DFT results

## Cu3Au-type InLa₃, neutral indium vacancy (V_In), supercell of 32 atoms
DFT (r2SCAN) results
density of states within about 0.4 eV of the Fermi energy: 1.293 states/eV per atom

## cubic perovskite NiKF₃, cadmium substitutional on nickel (Cd_Ni), on 1 of 6 sublattice sites
DFT-PBEsol results
total spin moment per cell: 1.998 Bohr magnetons
largest single-site spin moment (m_max): 1.615 Bohr magnetons